When orthorhombic TiZrBa2O6 (Pmm2, No. 25) is calculated with DFT-r2SCAN, the lattice parameter along the a axis is 4.115 angstrom, the b is 8.133 angstrom and the cell parameter along the c axis is 4.181 angstrom.
We ran DFT (LDA) on an As-on-Ge substitution (next to 1 Ge and 3 Sn) in trigonal ordered Sn0.25Si0.25Ge0.5 (P3m1, No. 156) (25% As doping, +2% biaxial strain in the (0001) plane) and found that its lattice parameter along the a axis is 4.146 angstrom, its cell parameter along the c axis is 6.665 angstrom, its ⟨d_NN⟩ (dopant site, 4-fold coordination) is 2.592 angstrom and its change in average atomic volume is -0.566 %.
We ran DFT-PBEsol on orthorhombic AlGaMgO4 (Imma, No. 74) and found that its lattice parameter along the a axis is 5.781 angstrom, its b is 5.858 angstrom and its cell parameter along the c axis is 8.255 angstrom.
We ran DFT-PBEsol on orthorhombic Hf3N2O3 (Cmcm, No. 63) and found that its lattice parameter along the a axis is 4.022 angstrom, its b is 10.48 angstrom and its cell parameter along the c axis is 10.49 angstrom.
We ran DFT-PBE on a Pd-on-Ru substitution in orthorhombic AgIrRu2 (Pmmm, No. 47) (12.5% Pd substitution) and found that its lattice parameter along the a axis is 2.734 angstrom, its b is 3.881 angstrom, its cell parameter along the c axis is 5.654 angstrom, its ⟨d_NN⟩ (dopant site, 12-fold coordination) is 2.795 angstrom and its change in average atomic volume is 0.445 %.
We ran DFT-PBEsol on a Mn-on-Ti substitution in orthorhombic ordered Zr0.5Ti0.5H (Pmmm, No. 47) (site fraction 1/8) and found that its lattice parameter along the a axis is 3.020 angstrom, its b is 3.110 angstrom, its cell parameter along the c axis is 4.720 angstrom, its ⟨d_NN⟩ (dopant site, 4-fold coordination) is 1.773 angstrom and its change in average atomic volume is -1.050 %.
We ran DFT-PBEsol on Pb substituting for Lu in A-type Lu2O3 (P-3m1) (under -1.5% of biaxial strain in the (0001) plane, 1 in 12) and found that its lattice parameter along the a axis is 3.510 angstrom, its cell parameter along the c axis is 5.889 angstrom, its ⟨d_NN⟩ (dopant site, 7-fold coordination) is 2.429 angstrom and its change in average atomic volume is 1.297 %.
We ran DFT-PBE on gamma-CuBr (F-43m) and found that its lattice parameter along the a axis is 5.724 angstrom, its D_calc is 5.081 g cm⁻³, its average nearest-neighbor distance is 2.478 angstrom and its shortest interatomic distance d_min is 2.478 angstrom. Experimentally, it has a = 5.691 Å (sphalerite, 298 K) and a density of 5.05 g/cm³.